According to PET-OMat-S+D3(BJ) (machine-learned potential), half-Heusler TiCoAs (F-43m) (at 8 GPa) has a mean lattice thermal conductivity at 300 K of 39.90 W/(m K) and a mean lattice thermal conductivity at 300 K with a single isotope of each element of 40.77 W/(m K).

At the SevenNet-0+D3(BJ) (machine-learned potential) level, AgCs3O (#194) shows a volume of 36.8 Å³ per atom.

At the SG4 level, In6N3PAs2 (#157) shows a volume of 20.8 Å³ per atom.

At the PBEsol level, Pd2CaP2 (#123) shows a resistivity at 300 K of 23.0 μΩ cm.

According to r2SCAN+SOC, ZnAgBa4 (#123) has an energy of formation of -0.16 eV per atom.

According to LDA, PdV2AsS4 (#164) (remark: doubtful: it includes the strain energy of another functional's geometry) has an energy of formation of -0.83 eV per atom.

At the HSE06 level, Ba2CaScSb2 (P-4m2) shows an energy of formation of -0.86 eV per atom.

At the BEEF-vdW level, HgCd2S2Te (#156) shows an energy of formation of -0.38 eV per atom.

At the PBEsol level, Ga2Ru (#70) (under an applied pressure of 1.5 GPa) shows a lowest optical phonon at the zone centre (negative if imaginary) of 78.97 cm⁻¹.

According to PBEsol, MoTiCN (#119) (remark: without LO-TO splitting) has a top optical phonon of 597 cm⁻¹.

According to PBEsol+SOC, Ir2Li (#227) has a density of states within about 0.2 eV of the Fermi level of 1.003 states/eV per atom.

At the PET-OMat-S (machine-learned potential) level, Pd2AuSn2 (P-3m1) shows a lowest optical phonon at the zone centre (negative if imaginary) of 62.81 cm⁻¹.

At the PET-MAD-S 1.6 (machine-learned potential) level, Mo8SiGe3 (#89) shows a volume of 15.0 Å³ per atom.

According to r2SCAN, W3HfTa (#107) has an energy of formation of 0.00 eV per atom.

At the PET-OMAD-S (machine-learned potential) level, SiC (P3m1) (-1.5% uniaxial strain along [11-20]) shows a lowest optical phonon at the zone centre (negative if imaginary) of 159.4 cm⁻¹.

At the r2SCAN level, Mg3CaP2N6 (#1) shows a mean electron mass of 0.42 electron masses.